First-principles data

We ran DFT (PBE) on Sc2ZrAl(112) in I4/mmm, #139 and found that its work function is 3.77 eV.
When the (100) facet of gold dioxide (AuO2) in P4_2/mnm, #136 is calculated with r2SCAN meta-GGA, the work function is 7.94 eV.
When LaPt2Sn2(201) in P4/nmm, #129 is calculated with r2SCAN meta-GGA, the work function is 3.80 eV.
When IrBe(211) in Pm-3m, #221 is calculated with r2SCAN meta-GGA, the work function is 5.00 eV.
We ran DFT (PBE) on the (010) surface of ScAsTe in Cmcm and found that its work function is 5.65 eV.
When PbNbS2(0001) in P-3m1, #164 is calculated with r2SCAN meta-GGA, the work function is 6.16 eV.
We ran r2SCAN meta-GGA on Ba2Pd2As(100) in Immm, #71 and found that its work function is 1.65 eV.
When hcp elemental silver(20-21) in P6_3/mmc, #194 is calculated with r2SCAN meta-GGA, the work function is 4.27 eV. Measurements on Ag (fcc, Fm-3m) find a work function of 4.3 eV.
We ran DFT (PBE) on TaW(001) in P4/nmm, #129 and found that its work function is 4.06 eV.
When Mo3P7(211) in Im-3m, #229 is calculated with r2SCAN meta-GGA, the work function is 4.95 eV.
When the (001) surface of BaYPt2 in Pmmn is calculated with r2SCAN meta-GGA, the work function is 1.67 eV.
We ran DFT (PBE) on C15 YPt2(110) and found that its work function is 4.06 eV.
When the (21-30) surface of HfZr2 in P6/mmm is calculated with r2SCAN meta-GGA, the work function is 3.80 eV.
When the (112) surface of ZrAlSi in I41/amd is calculated with r2SCAN meta-GGA, the work function is 3.91 eV.
When RuB2S3(10-10) in P6_322, #182 is calculated with r2SCAN meta-GGA, the work function is 4.79 eV.
We ran r2SCAN meta-GGA on Cu3Au-type Nb3Si(211) and found that its work function is 4.24 eV.
When NiCuSb2(01-12) in P-3m1, #164 (spin-restricted) is calculated with DFT (PBE), the work function is 4.52 eV.
When the (010) facet of lanthanum diphosphide (LaP2) in P2_1/c, #14 is calculated with r²SCAN+rVV10, the work function is 3.50 eV.
When SrPt2Ge2(100) in I4/mmm, #139 is calculated with DFT (PBE), the work function is 3.93 eV.
We ran DFT (PBE) on B2 MgPd(111) and found that its work function is 3.98 eV.
When ZrGeTe(010) in Cmcm, #63 is calculated with DFT (PBE), the work function is 4.65 eV.
We ran r²SCAN+rVV10 on the (121) surface of ScAg4 in I4/m and found that its work function is 4.32 eV.
When Y2NiRu(111) in Fm-3m, #225 is calculated with r2SCAN meta-GGA, the work function is 3.14 eV.
We ran DFT (PBE) on BaCe4Rh5(010) in Cmcm, #63 and found that its work function is 2.01 eV.
We ran DFT (PBE) on hcp scandium(11-20) and found that its work function is 3.13 eV. Experiment gives Sc (hcp, P63/mmc) a work function of 3.5 eV.
When BaCaSn2(001) in Pmmn, #59 is calculated with DFT (PBE), the work function is 1.74 eV.
We ran r2SCAN meta-GGA on AcPdAs(10-12) in P6_3/mmc, #194 and found that its work function is 3.09 eV.
We ran r2SCAN meta-GGA on the (001) surface of BaSrPa2Ir4 in P21/m and found that its work function is 1.95 eV.
When the (20-1) facet of osmium digermanide (OsGe2) in C2/m, #12 is calculated with r²SCAN+rVV10, the work function is 4.96 eV.
When the (110) surface of Zr2TcOs in Fm-3m is calculated with r2SCAN meta-GGA, the work function is 4.25 eV.
We ran DFT (PBE) on CrB-type nickel monoboride(010) (spin-restricted) and found that its work function is 5.01 eV.
When LaPt(010) in Cmcm, #63 is calculated with r2SCAN meta-GGA, the work function is 2.50 eV.